According to LAK, hexagonal Pt2Si3 [P6_3/mmc, No. 194] (ε_biax = -2.25% in the (0001) plane, all other strains zero) has a density of states within about 0.2 eV of the Fermi level of 0.235 states/eV per atom.
According to GFN1-xTB (tight binding), trigonal ordered W0.25Mo0.75S1.75Se0.25 [P3m1, No. 156] (+1% (0001) biaxial strain) (remark: doubtful: it relaxed to a cell whose proportions differ from the given one's by over 8%) has an energy relative to the unstrained cell of 2.112 meV/atom and a mean in-plane stress, positive in tension of 1.880 GPa.
At the r2SCAN+D3(BJ) level, covellite CuS shows a density of states within about 0.4 eV of the Fermi level of 0.290 states/eV per atom.
According to HSE06@PBE, a sheet of In5GaSe6 (+1.2% biaxial strain in its plane) has an electron affinity of 4.44 eV.